monoclinic CsRbGaAlSe4 (space group C2) / r2SCAN meta-GGA / ΔEf -1.3 eV/atom
type-II clathrate Ge (space group Fd-3m) / r2SCAN+rVV10 / ΔEf 0.1 eV/atom
trigonal Ti19Ge2S36 (space group P-3m1) / r2SCAN meta-GGA (remark: the magnetic order is undecided) / net magnetic moment μ 0.0 μB/atom
HeLa2Ru4P4 (space group Pm), no spin / r2SCAN meta-GGA / cell volume per atom 18 Å³ per atom
rhombohedral ScGa3O6 (space group R3) / PBE0 / theoretical electronic band gap 5.9 eV
hexagonal Ta3CdP2S2 (space group P-6m2) / r2SCAN meta-GGA / cell volume per atom 18 Å³ per atom
(021) orthorhombic ZrSnGe surface (space group Cmcm) / RPBE / energy of hydrogen adsorption with the revised Perdew–Burke–Ernzerhof (RPBE) functional 0.22 eV
rhombohedral HfNiAs (space group R3m) / r2SCAN meta-GGA / theoretical density 11.02 g/cm3 / energy relative to competing phases 69 meV per atom / cohesion energy 5.45 eV/atom / Fermi-level density of states 0.41 per eV per atom
orthorhombic Hf2TaO2N3 (space group Cmcm) / r2SCAN meta-GGA / theoretical electronic band gap 2.3 eV
TiO2 (space group Cmcm) / r2SCAN+U / theoretical density 2.63 g/cm3 / energy relative to competing phases 77 meV per atom [measured: TiO2 (phase not stated): density 4.23 g/cm³ (fully dense)]
Cd2V2O7 (space group Fd-3m), (111) surface / r2SCAN+U (remark: perhaps lowered by a distortion) / surface energy γ 1.2 J/m^2
orthorhombic Be2HfZrTe2 (space group Amm2) / r2SCAN+rVV10 / theoretical density 7.43 g/cm3 / energy relative to competing phases 13 meV per atom / cohesion energy 4.95 eV/atom / Fermi-level density of states 0.21 per eV per atom
orthorhombic Ba6Mg2MnThMo2O18 (space group Immm) / r2SCAN meta-GGA / theoretical density 6.49 g/cm3 / energy relative to competing phases 54 meV per atom / cohesion energy 5.83 eV/atom
hexagonal CsTaW3Se2S6 (space group P63/mmc) / HSE06 hybrid DFT / theoretical lowest direct bandgap 1.94 eV
(331) pyrochlore Tl2Ge2O7 surface / r2SCAN meta-GGA (remark: may be polar) / surface energy γ 1.2 J/m^2
orthorhombic Cs2Li2CuGaSe4 (space group C222) / DD-RSH-CAM with spin-orbit coupling / theoretical minimum direct energy gap less the fundamental gap with the dielectric-dependent range-separated hybrid DD-RSH-CAM 0.00 eV